Calculated properties

Compound; Symmetry; System; Functional; Remark; Vacuum work function [eV]
Ba4AsSe2; Cmcm; (010) surface, 15.1 Å film; HSE12s; -; 2.37
V5Se2S2; #12; (001) surface plane, film 12.9 angstroms in thickness; GGA-PBEsol; -; 3.68
Hf3Au2CuAl3; #189; (10-10) surface plane, film 17.5 angstroms in thickness; r2SCAN meta-GGA; -; 4.09
NbWMo2; #216; (110) surface plane, film 9.0 angstroms in thickness; r2SCAN+SOC; -; 4.59
TiNbWAl; F-43m; (110) surface, 11.2 Å film; HSE06 hybrid DFT; -; 4.66
Ca3WN3; #176; (0001) surface plane, film 12.5 angstroms in thickness; GGA-PBEsol; -; 2.79
La5RuSe4; #87; (110) surface plane, film 13.4 angstroms in thickness; HSE06 hybrid DFT; -; 2.59
L10 FeNi; #123; (110) surface plane, film 7.0 angstroms in thickness; GGA-PBEsol; -; 4.73
MgZrCo; #63; (110) surface plane, film 12.4 angstroms in thickness; GGA-PBEsol; -; 2.93
MgLa3Y2; P4/mmm; (110) surface, 10.3 Å film; BLYP; -; 1.78
Ti6RuFe; -; thin (100)-oriented layer, approximately 11 Å in thickness, {110}-oriented in the parent tetragonal frame, manganese in place of the outermost iron; r2SCAN meta-GGA; -; 4.29
Pd2NiAu; R-3m; (10-10) surface, 6.4 Å film; DFT-LDA; -; 5.36
CrP2; #12; (100) surface plane, film 17.6 angstroms in thickness; HSE06 hybrid DFT; -; 4.61
NbMoS4; #59; free-standing 2D crystal, 2L; rev-vdW-DF2; -; 6.28
Y3IrAu2In3; P-62m; (10-10) surface, 19.8 Å film; GGA-PBEsol; -; 3.54
SrAgZnSi2; #119; (100) surface plane, film 4.3 angstroms in thickness; r2SCAN meta-GGA; -; 3.44
PdNiAuIn2; #156; (11-20) surface plane, film 8.7 angstroms in thickness; HSE06 hybrid DFT; -; 4.32
W6Mo; I4/mmm; (100) surface, 6.3 Å film; HSE06 hybrid DFT; doubtful: the cells may differ in a second way, such as a distortion that only some of them made, so their differences needn't come from the stated change; 3.94
MoRuAl4; Cmmm; (010) surface, 8.5 Å film; vdW-DF-cx; -; 3.67
MnPtGe; P-6m2; (11-20) surface, 10.6 Å film; r2SCAN meta-GGA; -; 4.63
Pd5Ni2; I4/mmm; (100) surface, 4.0 Å film; GGA-PBEsol; -; 4.75
Sc3Pd2Cu; P4/mmm; (110) surface, 6.9 Å film; r2SCAN+D3(BJ); -; 3.57
Sr2Ag6Sn; #164; (10-10) surface plane, film 10.3 angstroms in thickness; vdW-DF2; -; 3.32
Zr2SeTe3; -; Nb substituting for Zr (next to 6 Te) in a sheet, 1 in 12; WC; doubtful; 4.96